Computed values

[optB88-vdW//r2SCAN+rVV10] clean Co(0001), bis(ethylcyclopentadienyl)ruthenium adsorbed, 0.84 nm² cell (remark: not checked against measurements; a lower, reacted state exists; crowded by its periodic images): molecular E_ads, negative for exothermic adsorption = -1.13 eV
[optB88-vdW//rev-vdW-DF2] reaction 2 NH2* → NH3* + NH* on N/Ti-terminated TiN(100) (remark: not checked against measurements): reaction energy E_rxn, non-interacting separate adsorbates = 0.43 eV
[scalar-relativistic r2SCAN] two-atom system of uncharged S and Ti in free space, lowest electronic state found, positive if the Ti end is positive: dipole moment at a separation of 0.45 Å = 7.41 D, dipole moment at a separation of 0.5 Å = 3.89 D, dipole moment at a separation of 0.6 Å = 2.96 D, dipole moment at a separation of 0.7 Å = 2.31 D, dipole moment at a separation of 0.8 Å = 1.53 D, dipole moment at a separation of 0.9 Å = 1.79 D
[DFT-r2SCAN] Si (Fd3̄m), ordered alloy with germanium at a site fraction x = 1/8 on the silicon sublattice, neutral Si7Ge cell of symmetry P-43m, in tension along [111], other stresses relaxed: transverse strain perpendicular to the loading direction and to [11̄0] at 15% tensile strain = -1.4 %, transverse strain perpendicular to the loading direction and to [11̄0] at 17.5% tensile strain = -1.5 %, transverse strain perpendicular to the loading direction and to [11̄0] at 18.8% tensile strain = -1.6 %, transverse strain perpendicular to the loading direction and to [11̄0] at 20% tensile strain = -1.7 %, transverse strain perpendicular to the loading direction and to [11̄0] at 21.2% tensile strain = -1.6 %, transverse strain perpendicular to the loading direction and to [11̄0] at 22.5% tensile strain = -1.7 %